First-principles data

clean Cu(111) surface, HfCl4 adsorbed on a full inhibitor layer of phenylphosphonic acid (bound by PhPO3H2 → PC6H6O3* + ½ H2; 4.7 per nm²), 1.48 nm² periodic slab model by transition-state theory on optB88-vdW//r2SCAN+rVV10 (remark: not checked against measurements; with estimated vibrations) -> log10 of the rate constant of molecular desorption in s⁻¹ (150 °C) 11.7, log10 of the rate constant of molecular desorption in s⁻¹ (250 °C) 12.6